{"formula": "As4Cu3Mg3O16", "sg": "P21/c", "xc": "DFT (r2SCAN)", "m_h* (∥ b) [m0]": 2.4}
{"formula": "ordered Mg0.5Hg0.5O", "sg": "R-3m", "xc": "DFT (r2SCAN)", "m_h (∥ ab) [m0]": 2.8, "m_h* along c [m0]": 1.4}
{"formula": "BiCuO6Te", "sg": "P2/c", "xc": "DFT (r2SCAN)", "m_h* (∥ b) [m0]": 4.4, "hole effective mass at 18° from the a axis [m0]": 4.8, "effective mass of holes at 18° to the ab-plane normal [m0]": 8.8}
{"formula": "Ba3CeS6Ti", "sg": "R-3c", "xc": "r2SCAN+rVV10", "m_h* along c [m0]": 2.5}
{"formula": "BaLaCoTaO6", "sg": "Cm", "xc": "r2SCAN+U", "hole effective mass at 26 degrees from the direction perpendicular to the bc plane [m0]": 3.5, "m_h* (∥ b) [m0]": 4.0, "hole mass along an axis tilted 9° from [10−1] [m0]": 15}
{"formula": "CoP3Si3", "sg": "P21", "xc": "DFT (r2SCAN)", "m_h* (∥ b) [m0]": 1.2, "hole effective mass at 7° from the a axis [m0]": 1.2, "effective mass of holes at 7° to the ab-plane normal [m0]": 2.1}
{"formula": "Ag5IO6", "sg": "R-3c", "xc": "DFT (r2SCAN)", "m_h (∥ ab) [m0]": 3.2, "m_h* along c [m0]": 2.3}
{"formula": "O5SnSr2Zn", "sg": "Cmc21", "xc": "DFT (r2SCAN)", "effective hole mass parallel to a [m0]": 1.5, "m_h* along c [m0]": 3.2, "m_h* (∥ b) [m0]": 42}
{"formula": "Bi3Fe3O12SrTi", "sg": "R3", "xc": "r2SCAN+U", "m_h (∥ ab) [m0]": 3.9, "m_h* along c [m0]": 13}
{"formula": "Cl5FeSrTl", "sg": "C2/c", "xc": "r2SCAN+U+rVV10", "m_h* (∥ b) [m0]": 4.4, "hole effective mass at 5 degrees from the direction perpendicular to the bc plane [m0]": 4.7, "effective mass of holes at 5° to the c-axis [m0]": 12}
{"formula": "NaSmTiO4", "sg": "P4/nmm", "xc": "DFT (r2SCAN)", "m_h (∥ ab) [m0]": 3.6, "m_h* along c [m0]": 27}
{"formula": "Li3TeS3Br", "sg": "R3m", "xc": "DFT (r2SCAN)", "m_h (∥ ab) [m0]": 2.9, "m_h* along c [m0]": 0.52}
{"formula": "O2PmPrS", "sg": "P3m1", "xc": "DFT (r2SCAN)", "m_h (∥ ab) [m0]": 1.0, "m_h* along c [m0]": 3.4}
{"formula": "K2NaNpO5", "sg": "Immm", "xc": "DFT (r2SCAN)", "m_h* (∥ b) [m0]": 2.1, "effective hole mass parallel to a [m0]": 3.6, "m_h* along c [m0]": 13}
{"formula": "PbCo(SeO3)2", "sg": "Pna21", "xc": "r2SCAN+U", "m_h* (∥ b) [m0]": 2.5, "m_h* along c [m0]": 6.0, "effective hole mass parallel to a [m0]": 8.2}
{"formula": "Cs2AgNpO6", "sg": "I4/mmm", "xc": "DFT (r2SCAN)", "remark": "Its Ag is formally divalent, but has no moment here. Opposed spins weren't tried, and may lie lower and have a far wider gap, so this state and its values may be false", "m_h (∥ ab) [m0]": 1.7, "m_h* along c [m0]": 26}